DFT results

With MS-B86bl, we obtain for a two-dimensional (2D) nanosheet of Pt<sub>3</sub>TaTeSe<sub>7</sub> (remark: doubtful) a workfunction of 4.46 eV.
With r2SCAN+SOC, we obtain for orthorhombic Hf<sub>2</sub>PdSi<sub>2</sub> [Immm] (remark: doubtful: it includes the strain energy of another functional's geometry) a formation energy from the elements of -0.88 eV atom⁻¹.